{"formula": "AuInSn intermetallic", "sg": "Cm", "case": "Pb substitutional on In (site 2 of 4), on 1 of 12 sublattice sites", "xc": "DFT-PBEsol", "density of states within about 0.4 eV of the Fermi energy [states/eV per atom]": 0.377}